Simulation summary

[r²SCAN with spin–orbit coupling] Sr₅Al₃F₁₉ in I4/m, no. 87: spin splitting of the valence band = 0.00 meV, valence-band linear Rashba/Dresselhaus spin-splitting coefficient = 0.00 eV Å, spin splitting ΔCB = 0.00 meV, spin-splitting parameter α of the conduction band = 0.00 eV Å
[r²SCAN+U] K₃CrBrF₆ in Pbam, no. 55: E above hull = 91 meV per atom, mass density = 2.92 g/cm^3